DFT results

When substitutional barium on the zirconium site in ordered Hf₀.₅Zr₀.₅O₂ in #4 (an ordered alloy) is calculated with r²SCAN, the net atomic charge of Ba from Bader analysis, defect charge state 0 is 1.55 e and the net atomic charge of Ba from Bader analysis, defect charge state -2 is 1.53 e.